Calculated properties

gaseous Sn(OH)(iPr-amd), name: (N,N'-diisopropylacetamidinato)(hydroxo)tin by ωB97M-V//ωB97X-D3(BJ) (remark: the ion is at best metastable) → Sn 5p AO contribution to the excess-electron MO (optimized anion) 89 %, O 2p AO contribution to the excess-electron MO (optimized anion) 4 %, RMS orbital radius of the additional electron in the relaxed negative ion 2.3 Å